Computed values

At the PET-OMat-S (machine-learned potential) level, trigonal NaAgZnS₂ (No. 156) shows a lowest zone-centre optic mode frequency (negative when imaginary) of 39.05 cm-1.